Simulation summary

[GAM] orthorhombic titanium platinum silicide TiPtSi (Pnma): calculated gap between filled and empty levels = 0.000 eV
[M06-2X] wolframite-type NbO4Sc, Er_Sc center, 1 in 4: calculated gap between filled and empty levels = 8.561 eV, net spin moment of the cell = 3 μB, largest spin moment on one atom = 2.924 μB
[B1WC] rhombohedral calcium iridium oxide Ca4IrO6 (R-3c), Ga_Ir center, 1 in 4: calculated gap between filled and empty levels = 0.000 eV, net spin moment of the cell = 4 μB, largest spin moment on one atom = 0.874 μB
[DSH] monoclinic FMg3Nb2O7 (Cm), far pair: calculated gap between filled and empty levels = 3.611 eV, net spin moment of the cell = 2 μB, largest spin moment on one atom = 0.454 μB
[vdW-DF-cx] O1-NiO2, Cu_Ni center, 1 in 9: calculated gap between filled and empty levels = 0.000 eV
[SOGGA] orthorhombic lead tin telluride PbSn3Te4 (Cmmm), As_Te center (next to 2 Pb and 4 Sn), 1 in 16: calculated gap between filled and empty levels = 0.000 eV
[TASK] HfO2 (P42/nmc), V substituting for Hf, 12.5% V: calculated gap between filled and empty levels = 0.446 eV
[SG4] tetragonal strontium zinc bismuth fluoride SrZnBiF (P4/nmm), Ge_Bi center, 1 in 8: calculated gap between filled and empty levels = 0.000 eV
[r2SCAN+D3(BJ)-ATM] Ga3AlN3P (Pm), Zn substituting for Ga (site 1 of 3), 1 in 12: calculated gap between filled and empty levels = 0.000 eV
[GGA-PBEsol] orthorhombic Cd2O4Sn, Br_O center (4-fold site), 1 in 16: calculated gap between filled and empty levels = 0.000 eV
[HSE06+D3(BJ)] trigonal Pt2SSe5Sn (P3m1), Te_S center, 1 in 4: calculated gap between filled and empty levels = 0.085 eV
[CAM-B3LYP] trigonal HfS2Se8Sn4 (P3m1), P_S center (site 2 of 2), 12.5% P: calculated gap between filled and empty levels = 2.483 eV, net spin moment of the cell = 1 μB, largest spin moment on one atom = 0.496 μB
[optB88-vdW] Hf3S9TeZr2, N_S center (site 3 of 9) in a sheet, 1 in 18: calculated gap between filled and empty levels = 0.000 eV
[HSE06] monoclinic As3In7Sb4 (Cm): calculated gap between filled and empty levels = 0.048 eV
[HSE06] Sr2LaInTe4 (P2/m), Sb substituting for Te (next to 2 In, 1 La and 3 Sr), 1 in 16: calculated gap between filled and empty levels = 0.000 eV
[r2SCAN+rVV10] monoclinic Ag2HgS2Se2Sn (C2): calculated gap between filled and empty levels = 0.098 eV
[rVV10] alpha-MoO3 (Pnma), Mn substituting for Mo, 25% Mn: calculated gap between filled and empty levels = 0.000 eV
[ωB97X] SrGeN2 (P21/c), neutral Sr vacancy, 32-atom cell: calculated gap between filled and empty levels = 6.473 eV, net spin moment of the cell = 2 μB, largest spin moment on one atom = 0.597 μB
[r2SCAN+rVV10] trigonal InSb5Te9 (P3m1): calculated gap between filled and empty levels = 0.059 eV
[HSEsol] monoclinic CCrHfN (Cm), V_C^{0} center, 32-atom cell (remark: doubtful: the moment doesn't fit the electron count, so bands are partly filled on this k-mesh): calculated gap between filled and empty levels = 0.000 eV, net spin moment of the cell = 1 μB, largest spin moment on one atom = 3.104 μB
[LDA] trigonal Mg2O4Si (P-3m1), Pt_Mg center (site 2 of 2), 1 in 12: calculated gap between filled and empty levels = 0.707 eV
[r2SCAN0] InAl4P2As3 (I-4m2), Zn substituting for In, 1 in 5: calculated gap between filled and empty levels = 0.000 eV, net spin moment of the cell = 1 μB, largest spin moment on one atom = 0.076 μB
[HSE06] orthorhombic As3Ga5InSb3 (Pmm2), V_Sb^{0} center (site 3 of 3), 24-atom cell: calculated gap between filled and empty levels = 0.000 eV
[DD-RSH-CAM] Sr2AlNbO6 (Fm-3m), Mo substituting for Al, 1 in 4: calculated gap between filled and empty levels = 2.842 eV, net spin moment of the cell = 3 μB, largest spin moment on one atom = 2.356 μB